Computed values

formula, symmetry, case, method, remark, ionization potential (IP) [eV]
In4S3Se3, "Pm, monoclinic", "two-dimensional structure, 1-layer-thick film", r2SCAN+D3(BJ), doubtful, 5.21
LiC2HO2(010) slab, "P-1, triclinic", film thickness 14.1 Å, LDA, -, 6.58
YAgS2, P3m1, "(11-20) surface, 4.0 Å film", HSE06, -, 6.19
InAl4P3Sb2(11-20) slab, "R3m, rhombohedral", film thickness 4.1 Å, sX-LDA, -, 5.97
Na3BrI2(110) slab, "I4/mmm, tetragonal", film thickness 12.6 Å, WC, -, 6.14
tetragonal calcium dichloride(101) slab, -, film thickness 3.5 Å, HSE06, -, 7.55
GaTaO4, C2/m, "(110) surface, 3.6 Å film", MS-PBEl, -, 7.28
Al4NP3, R3m, "(11-20) surface, 9.2 Å film", BEEF-vdW, -, 5.80
ZrSe2I2, -, "As atom occupying a Se lattice site (AsSe) (site 1 of 2) in a sheet, on 1 of 12 sublattice sites", WC, -, 5.25
Cs2Ga2As2O, C2/m, "(110) surface, 11.4 Å film", GGA-PBEsol, -, 3.11
Sr2SiO4 (distrontium silicate), "P2_1/m, monoclinic", "(110) face, film thickness 7.7 Å", GGA-PBEsol, -, 3.82
BiGaO3(010) slab, "Pmc2_1, orthorhombic", film thickness 11.8 Å, HSE06, -, 5.99
Bi5SbS3Te6, -, "neutral S-site vacancy (VS) (site 2 of 3) in a sheet, 30 atoms/cell", LDA, "doubtful: the cells may differ in a second way, such as a distortion that only some of them made, so their differences needn't come from the stated change", 5.16
CsKCd2Sb2(11-20) slab, "P-3m1, trigonal", film thickness 9.6 Å, r²SCAN, -, 3.81
MgTl2SiSe4(100) slab, "I-42m, tetragonal", film thickness 11.9 Å, AM05, -, 5.66
AuCoF6, -, two-dimensional structure, HSE06, -, 10.33